Calculated properties

Task: estimate the GGA-PBEsol result for Fe2O3 (R-3c) ((10-10) plane strained biaxially by +1.5%) (remark: doubtful).
Answer: spin polarisation near the Fermi level -95.71 %

Q: What does GGA-PBE give for Ni5Te8 (C2/m) (on the lattice of Ni5Se8)?
A: The mean nearest-neighbour (NN) spacing is 2.463 Å and the Te-site bond distance averaged over the first neighbor shell is 2.490 Å.

Task: estimate the EAM (force field) result for WAl5 (P6322) (+0.8% uniaxial strain along [0001]).
Answer: atomic volume 17.0 Å³/atom

Q: What does GGA-PBEsol give for GeHfO4 (Cmmm)?
A: The hole effective mass (harmonic mean over directions) is 1.650 m_0, the Hill-averaged shear modulus GH is 115.8 GPa, the Young's modulus E in the Hill approximation is 297.1 GPa, the νH is 0.283 and the isotropic aggregate VP is 6.922 km/s.

Q: What does RPBE give for ordered Pt2Ge0.25Si0.75 (Pm) (remark: doubtful: it includes the strain energy of another functional's geometry)?
A: The ΔHf is -0.51 eV atom⁻¹.

Q: What does r²SCAN+rVV10 give for HfPtS2Se2 (Pm) (sheared by +3% between the [010] and [100] axes)?
A: The E_strained − E_unstrained is 0.636 meV per atom and the shear stress component is 0.305 GPa.

Q: What does optB86b-vdW give for SnAl7 (P4/mmm)?
A: The ΔHf is 0.07 eV atom⁻¹.

Task: estimate the r²SCAN result for PbCdS2 (I4/mcm).
Answer: mass per unit volume 7.002 g/cm3, mean nearest-neighbour (NN) spacing 2.729 Å, unit-cell parameter a 7.279 Å, unit-cell parameter c 6.870 Å and average Cd-site bond length (4 nearest neighbors) 2.585 Å

Task: estimate the mBJ result for CdZnS2 (P3m1).
Answer: electron effective mass 0.30 m_0

Task: estimate the GGA-PBE result for Cu2InAlO4 (P-3m1) (on the lattice of Cu2GaAlO4).
Answer: lowest q = 0 optical phonon frequency ν_opt (minus sign if imaginary) 26.69 cm^-1

Task: estimate the DFT-LDA result for InScZnO4 (R3m).
Answer: bulk modulus B 169 GPa

Task: estimate the WC result for ordered Ga0.25Al0.75N (P3m1) (uniaxial strain ε = +1.6% along [0001]).
Answer: atomic volume 10.9 Å³/atom

Task: estimate the GW (G₀W₀@LDA) result for YSeH (P-6m2).
Answer: calculated energy gap 2.30 eV

Task: estimate the GGA-PBE result for NiCuAl (I-4m2).
Answer: DOS near EF (about ±0.2 eV) 0.554 states/eV per atom and Fermi velocity averaged over the Fermi surface 6.956 10⁵ m/s

Task: estimate the HSEsol result for ordered Sc0.125In0.5Al0.375N (Pm).
Answer: calculated Eg^dir 2.071 eV

Q: What does GGA-PBEsol give for VNbCN (P-6m2)?
A: The atomic volume is 11.4 Å³/atom.